Computed values

amorphous Zn70In17Sn13 oxide by r2SCAN (remark: a learned potential made the glass) -> static dielectric constant 13.5
amorphous Si54B46 oxynitride with 39% N by r2SCAN (remark: a learned potential made the glass) -> static dielectric constant 4.82
non-crystalline Ta17.1Si10.7Hf2.7O69.5 by r2SCAN (remark: a learned potential made the glass) -> static dielectric constant 11.0
amorphous Sn70Zn25In5 oxide by r2SCAN with HSE06's shift (remark: a learned potential made the glass) -> refractive index at 633 nm 2.083
non-crystalline SiAsTeSe (atomic ratio Si:As:Te:Se = 18:19:18:45) by r2SCAN+rVV10 (remark: a learned potential made the glass) -> density 4.098 g/cm³, Young's modulus 15.4 GPa, mean coordination 2.57, mean bond length 2.417 Å, formation energy -0.176 eV/atom
non-crystalline Zn17.7Sn8.9In6.6W5.4O61.5 by r2SCAN with HSE06's shift (remark: a learned potential made the glass) -> calculated Tauc gap 3.19 eV, refractive index at 633 nm 2.058
non-crystalline SiSe (atomic ratio Si:Se = 47:53) by r2SCAN (remark: a learned potential made the glass) -> static dielectric constant 7.46
non-crystalline SiCOH (atomic ratio Si:C:O:H = 11:69:7:13, ρ = 2.649 g/cm³) by r2SCAN (remark: a learned potential made the glass) -> static dielectric constant 16.5
non-crystalline Al18.9Si11.3La7.5O62.3 by r2SCAN (remark: a learned potential made the glass) -> formation energy -3.217 eV/atom
non-crystalline GeTeSe (atomic ratio Ge:Te:Se = 48:29:23) by r2SCAN (remark: a learned potential made the glass) -> static dielectric constant 26.3
amorphous La46Hf21Y18Si15 oxide by r2SCAN with HSE06's shift (remark: a learned potential made the glass) -> calculated Tauc gap 5.50 eV, refractive index at 633 nm 1.985
amorphous La77Zr23 oxynitride with 5% N by r2SCAN with HSE06's shift (remark: a learned potential made the glass) -> calculated Tauc gap 4.11 eV, refractive index at 633 nm 2.139
non-crystalline Ta26.3Ba3.9O69.7 by r2SCAN with HSE06's shift (remark: a learned potential made the glass) -> calculated Tauc gap 4.60 eV, refractive index at 633 nm 2.084
non-crystalline silicon (ρ = 2.308 g/cm³) by r2SCAN+rVV10 (remark: a learned potential made the glass) -> Young's modulus 123 GPa, mean coordination 4.01, mean bond length 2.357 Å, formation energy 0.243 eV/atom, pressure 0.12 GPa
non-crystalline Zn24.6Sn12.7Ga5.1O57.6 by r2SCAN with HSE06's shift (remark: a learned potential made the glass) -> refractive index at 633 nm 2.049
non-crystalline InTeS (atomic ratio In:Te:S = 7:76:17) by r2SCAN with HSE06's shift (remark: a learned potential made the glass) -> refractive index at 1550 nm 4.572
non-crystalline GeTeSe (atomic ratio Ge:Te:Se = 13:55:32) by r2SCAN with HSE06's shift (remark: a learned potential made the glass; this method failed a lab check: Tauc gap, between like materials) -> calculated Tauc gap 0.799 eV
non-crystalline Hf17Ta8Mg5.9Al3.8O65.4 by r2SCAN with HSE06's shift (remark: a learned potential made the glass) -> calculated Tauc gap 5.14 eV, refractive index at 633 nm 2.012
non-crystalline Si24.1Ge5.8Al4.1O66 by r2SCAN+rVV10 (remark: a learned potential made the glass) -> density 2.563 g/cm³, Young's modulus 66.1 GPa, mean coordination of the cations 4.02, mean bond length 1.657 Å, formation energy -2.75 eV/atom
non-crystalline Hf20.7Zr9.3Si3.3O66.7 by r2SCAN with HSE06's shift (remark: a learned potential made the glass) -> calculated Tauc gap 5.26 eV, refractive index at 633 nm 2.060
amorphous Nb77Ga23 oxide by r2SCAN with HSE06's shift (remark: a learned potential made the glass) -> calculated Tauc gap 4.38 eV, refractive index at 633 nm 2.037
non-crystalline GeAsSeS (atomic ratio Ge:As:Se:S = 31:22:21:26) by r2SCAN with HSE06's shift (remark: a learned potential made the glass; this method failed a lab check: Tauc gap, between like materials) -> calculated Tauc gap 1.29 eV
non-crystalline GeAsTeSe (atomic ratio Ge:As:Te:Se = 46:17:24:13) by r2SCAN+rVV10 (remark: a learned potential made the glass) -> density 5.218 g/cm³, Young's modulus 34.8 GPa, mean coordination 3.11, mean bond length 2.562 Å, formation energy 0.0293 eV/atom
non-crystalline Si29.6Sr5.6O64.8 by a learned potential -> density 2.589 g/cm³, number density 66.05 atoms/nm³, mean coordination of the cations 4.41